Simulation summary

Ni3ZnB [Pm-3m] was studied in LDA, where its electronic density of states near the Fermi level (within about 0.2 eV) equals 0.670 states/eV per atom.